rhombohedral Rb₂TaTe₃O₁₂ [#166]; r²SCAN; nearest neighbours (Te–O): 1.93 Å; nearest neighbours (Ta–O): 1.98 Å; nearest neighbours (Rb–O): 3.15 Å
triclinic TlPuO₃(SeO₃) [#1]; r2SCAN+U; field gradient Vzz (Tl): 6.74 ×10²¹ V/m²; field gradient's asymmetry (Tl): 0.95; field gradient Vzz (Se): -33.0 ×10²¹ V/m²; field gradient's asymmetry (Se): 0.17